Computed values

At the HSE level, a neutral C vacancy in V4C2Si [Cmcm] (42-atom cell, from the pure elements) (remark: doubtful: it includes the strain energy of another functional's geometry) shows a defect formation energy of 1.93 eV.

At the LDA level, a neutral vacant Ga site in tetragonal BiSn2Ga2 [I4/mmm] (25-atom cell, from the pure elements) (remark: doubtful: it includes the strain energy of another functional's geometry) shows a defect formation energy of 0.53 eV.

At the LDA level, a neutral vanadium antisite on the Co site in monoclinic VCoS3 [P21/m] (30-atom cell, from the pure elements) (remark: doubtful: it includes the strain energy of another functional's geometry) shows a defect formation energy of -0.74 eV.

According to r²SCAN, a neutral vacant Fe site (site 2 of 3) in orthorhombic NiFe5Hf6 [Immm] (24-atom cell, from the pure elements) has a defect formation energy of 0.69 eV.

At the HSE level, a neutral vacant Ga site (site 2 of 3) in rhombohedral Al3Ga3InN7 [R3m] (42-atom cell, from the pure elements) (remark: doubtful: it includes the strain energy of another functional's geometry) shows a defect formation energy of 7.68 eV.

At the HSE level, the neutral Ag self-interstitial in triclinic AlAg7 [P-1] (24-atom cell, Ag-rich) (remark: doubtful: it includes the strain energy of another functional's geometry) shows a defect formation energy of 2.44 eV.

At the r²SCAN level, a neutral Cu-on-Sb antisite (site 3 of 3) in Sr2AgCu3Sb4 [P-4m2] (40-atom cell, from the pure elements) shows a defect formation energy of 2.01 eV.

At the BLYP level, a neutral vacant Se site (next to 1 In and 3 Ti) in tetragonal InTi4CuSe8 [I-4m2] (28-atom cell, from the pure elements) (remark: doubtful: it includes the strain energy of another functional's geometry) shows a defect formation energy of 1.15 eV.

At the optB88-vdW level, a neutral vacant Ir site (next to 12 Ir) in cubic InIr7 [Fm-3m] (32-atom cell, Ir-rich) (remark: doubtful: it includes the strain energy of another functional's geometry) shows a defect formation energy of 2.37 eV.

According to HSE, a neutral vacant Sb site in orthorhombic NbZrSb [Pnma] (24-atom cell, from the pure elements) (remark: doubtful: it includes the strain energy of another functional's geometry) has a defect formation energy of 4.62 eV.

At the GGA-PBEsol level, a neutral Ge vacancy in Y2Zn3Ge [Fmmm] (36-atom cell, from the pure elements) shows a defect formation energy of 2.75 eV.

At the SG4 level, a neutral vacant Ir site (next to 12 Ir) in tetragonal Ir3Ru [P4/mmm] (32-atom cell, Ir-rich) shows a defect formation energy of 2.06 eV.

According to GGA-PBEsol, a neutral Cd antisite on the Ge site in tetragonal Cd2SrGe2 [I4/mmm] (25-atom cell, from the pure elements) has a defect formation energy of -0.08 eV.

At the r²SCAN level, a neutral vacant Zn site in orthorhombic ZnAu5Pd2 [Pbam] (32-atom cell, from the pure elements) shows a defect formation energy of 1.71 eV.

At the HSE level, a neutral Mo-on-W antisite in TaW2MoSe8 [P-6m2] (36-atom cell, from the pure elements) (remark: doubtful: it includes the strain energy of another functional's geometry) shows a defect formation energy of -0.39 eV.

According to rVV10, a neutral S interstitial in Hf3ZrS6Se2 [Pm] (24-atom cell, from the pure elements) has a defect formation energy of 1.14 eV.